Calculated properties

Calculations on a neutral missing Co atom (site 2 of 7) in Co₇Ge₂Si₂ (P3m1) (33 atoms/cell) with GGA-PBEsol yield a density of states within about 0.4 eV of the Fermi level of 1.039 states/eV per atom, a spin polarisation near the Fermi level of -33.68 %, a net spin moment of the cell of 12.89 μB and a largest spin moment on one atom of 1.282 μB.

Calculations on the Ni₂B(311) surface (Fm3̄m) (8.7 Å thick) with HSE06 (remark: doubtful: it includes the strain energy of another functional's geometry) yield a surface energy of 2.4 J/m2.

Calculations on Bi replacing Ba in IrNbBa₂O₆ (Fm3̄m) (sublattice concentration 1/8) with r²SCAN yield a largest spin moment on one atom of 0.154 μB.

With MACE-MPA-0 (machine-learned potential), we obtain for a neutral missing Se atom (next to 1 Sn and 2 Ti) in a sheet of Pt₂Sn₂TiSe₁₀ (30-atom supercell, elemental reference states) a defect formation energy of 1.0 eV.